Computed values

- 4H-carborundum, under +2.4% shear between [1-100] and [0001]: DFT-PBEsol hole effective mass (harmonic mean over directions) 0.647 m_e, strain energy per atom 2.918 meV/atom, shear stress τ 3.777 GPa [measured: unstrained SiC (4H, P63mc): hole mass 1 m_e (300 K)]
- SnBrI (Pnma): hybrid DFT (HSE06) (remark: doubtful) electron band mass 0.44 m_e
- L12 TiPt3 (Pm-3m): DFT (LDA) (remark: doubtful) DOS within ~0.2 eV of EF 0.511 states/eV per atom, Fermi velocity averaged over the Fermi surface 2.367 10⁵ m/s
- Ru-Pt-Ga compound Ru3PtGa4 (R-3m): RPA@r2SCAN E_form -0.5 eV/atom
- InAsS4 (I-4): PET-OMat-S (machine-learned potential) E_form -0.2 eV/atom
- Mn-Ru-Ni-Al compound MnRuNi2Al4 (P4/mmm): MACE-MPA-0 (machine-learned potential) softest optical mode frequency at q = 0 (negative if unstable) 104.6 1/cm
- Ca4P2HBr (R-3m): DFT (r2SCAN) electron band mass 0.63 m_e
- Ca-Co-In compound CaCoIn (Pnma), at a pressure of 1.5 GPa: hybrid DFT (HSE06) atomic volume 20 Å3/atom